First-principles data

crystal; space group; system; functional; remark; work function [eV]
Zr2MoAu; P4/mmm; (110) surface, 4.8 Å film; PBEsol; -; 4.02
Sc2Ni6B; Fm-3m; (111) surface, 17.3 Å film; LDA; -; 4.68
CoAg3Cu2 (100) surface; #12; 4.1 Å thick layer; HSE06; doubtful; 4.18
Mo2S2SeTe; -; As at the S position (site 2 of 2) in a sheet, 25% As-doped; LDA; doubtful; 5.23